Crystal	Symmetry	System	Theory	Remark	Result
ScRu4Sn6	I-42m	(001) surface, 14.6 Å film	TM	-	work function Φ 4.65 eV
Ir2Ni	I4/mmm	(001) face, 5.4 Å film	r²SCAN	-	density of states within about 0.2 eV of the Fermi energy 1.406 states/eV per atom
ZrMo3C2N2	C2/m	-	OFR2	doubtful: it includes the strain energy of another functional's geometry	formation energy per atom -0.55 eV atom⁻¹
Sr3Pd4Sb4	Immm	neutral Pd vacancy (3-fold site), 33-atom cell	HSE06	-	density of states within about 0.4 eV of the Fermi energy 0.393 states/eV per atom
RhTeCl	C2/m	sheet, 3 layers	optB88-vdW	-	CBM depth below vacuum 4.51 eV
CaBi2S4	R-3m	sheet, 1 layer	r2SCAN+D3(BJ)	-	energy of cleavage 0.30 J m⁻²
BaPt2GeBi	P21/m	(010) face, 7.0 Å film	r²SCAN	-	average distance from each atom to its closest neighbor 2.696 Å; z_max − z_min of the slab's atomic positions 5.237 Å; minimum interatomic distance 2.415 Å
MgPtSn	P-62m	(10-10) surface, 17.2 Å film	LDA	-	work function Φ 4.67 eV
Au2Cu3In	P-62m	(10-10) face, 8.5 Å film	r²SCAN	-	work function Φ 4.94 eV
Mg2La8Ag4ZnCu	P2/m	-	PET-OMAD-S (machine-learned potential)	-	Voigt–Reuss–Hill shear modulus 8.08 GPa; Hill-averaged Young's modulus 22.98 GPa; highest Gamma-point phonon wavenumber of the calculated cell 198.5 cm-1; ν (Hill average) 0.422; vL (polycrystal) 2.997 km s⁻¹; polycrystalline transverse sound velocity 1.099 km s⁻¹
Pd7Sn4Pb4	Pm	-	PBEsol	-	cell volume per atom 20.7 A^3/atom
WMo2Al8	C2/m	(100) face, 13.5 Å film	r²SCAN	-	surface energy σ 2.47 J m⁻²
ε-Fe5Al8	-	Pd-for-Al substitution (Pd_Al) (12-fold site), 1 in 16	PBEsol	-	density of states within about 0.4 eV of the Fermi energy 0.590 states/eV per atom; spin polarisation near the Fermi level -29.71 %; maximum site-projected spin moment 1.971 μ_B
Ti2NbCN2	I4mm	(110) face, 4.3 Å film	HSE12+SOC	-	calculated bandgap 0.00 eV
Ga6AlP3As4	Cm	Ti substituting for Ga (site 3 of 6), 1 in 18	LDA	doubtful	calculated largest Eg near the Fermi energy 0.599 eV; calculated HOMO-LUMO energy gap ΔEHL 0.000 eV
FeCo5	Cmmm	(010) face, 5.3 Å film	HSE06	-	calculated bandgap 0.00 eV